Calculated properties

formula & space group & case & functional & remark & result \\
\hline
MoReS$_{4}$ & - & freestanding sheet & GGA-PBEsol & - & density of states within about 0.2 eV of the Fermi level 0.563 states/eV per atom \\
AgCu$_{5}$Sn$_{2}$ & Pm & - & LDA & doubtful & density of states within about 0.2 eV of the Fermi level 0.278 states/eV per atom \\
TiHfCN & P4/mmm & -2.4% biaxial strain in the (100) plane & LAK & - & density of states within about 0.2 eV of the Fermi level 0.271 states/eV per atom; mean Fermi velocity 7.173 10⁵ m/s \\
NbSnS$_{4}$ & P2/m & at 1 GPa & PBE+D3(BJ) & - & density of states within about 0.2 eV of the Fermi level 0.435 states/eV per atom \\